CdZnSe2 (P-4m2, #115) was studied in PBE, where its bulk modulus K equals 55 GPa. Cd8Se3Te5 (Pm, #6) (Pm ordering, 50% unlike pairs) was studied in bond-order (force field), where its energy difference ΔE with respect to the Pm arrangement having 46% dissimilar-atom pairs equals -4.704 meV atom⁻¹. Zn4Sn2SiGeO12 (R3) was studied in r2SCAN+rVV10, where its volume equals 10 Å³/atom. Mo2S3Se (P3m1, #156) (ε = +3% along [1-100], all other strain components zero) was studied in GFN1-xTB (tight binding) (remark: doubtful: it relaxed to a cell whose proportions differ from the given one's by over 8%), where its elastic strain energy equals 6.890 meV atom⁻¹ and its uniaxial stress (tension positive) equals 3.857 GPa. Cu2InGaO4 (C2/m) was studied in PBEsol, where its ΔEf equals -1.2 eV atom⁻¹. HfSiC2 (Cm, #8) was studied in SevenNet-0 (machine-learned potential), where its G_VRH equals 56.35 GPa, its Young's modulus (Voigt–Reuss–Hill average) equals 153.4 GPa, its isotropic Poisson ratio (VRH) equals 0.361, its longitudinal sound velocity vl (polycrystalline) equals 5.925 km s⁻¹, its speed of sound (shear waves, polycrystal) equals 2.760 km s⁻¹ and its elastic Debye temperature θD equals 394.1 K. SrCd4S5 (R-3m, #166) (at 1.5 gigapascals) was studied in PBEsol (remark: doubtful), where its harmonic mean of the directional hole effective masses equals 0.500 mₑ. AlB5N6 (Amm2, #38) was studied in r2SCAN+D3(BJ), where its calculated Eg (direct) equals 3.612 eV. MnFe2Ru2Ni7 (Pmmm, #47) was studied in LDA (remark: doubtful: it includes the strain energy of another functional's geometry), where its ΔEf equals 0.1 eV atom⁻¹. ZnGeN2 (P-6m2, #187) (lattice parameters set to ZnSiN2 values) was studied in r2SCAN+D3(BJ), where its mean Fermi velocity ⟨vF⟩ equals 4.493 10⁵ m/s. Within PBEsol, HfTi7Si8 (Pmmm, #47) is found to have a maximum distance from Si to its first-shell neighbors of 2.924 Å. Within SevenNet-l3i5 (machine-learned potential), TaSbO5 (Cmcm, #63) is found to have a ΔEf of -2.0 eV atom⁻¹. Within PBE+D3(BJ), ZrSeTe (R3m, #160) (remark: doubtful) is found to have a density of states within about 0.2 eV of the Fermi energy of 0.301 states/eV per atom. ZrNb5N6 (R32, #155) (biaxial ε∥ = +4.5%, (10-10) plane) was studied in optB88-vdW (remark: doubtful: the average over energy may be far from the value at the Fermi level itself, and can even change the other way), where its density of states within about 0.4 eV of the Fermi energy equals 0.295 states/eV per atom. PtNiSi2 (Pmn2_1, #31) (ε_[010] = +0.5%, uniaxial) was studied in SevenNet-0 (machine-learned potential), where its volume equals 14 Å³/atom. Within rev-vdW-DF2, Sr3Co2O5Cl2 (I4/mmm, #139) is found to have a ΔEf of -2.2 eV atom⁻¹.